clean (111) surface of copper, Ge atom (bonded to 4 O, and to Cu of the surface) of intact adsorbed Ge(OMe)4, θ = 1.14 nm⁻²
functional: PBEsol ΔSCF on r2SCAN+rVV10 geometries
remark: not checked against measurements; a 3p hole stands in for the 3d one; at best metastable, as a reacted form is lower
core-level Ge 3d5/2 binding-energy shift (relative to Ge bonded to 4 O in gaseous Ge(OMe)4, after adding the adsorbate-free surface's work function): -2.69 eV